Computed values

* Na2TlLaF8 (Pmmm): r2SCAN cell volume per atom 13.9 A^3/atom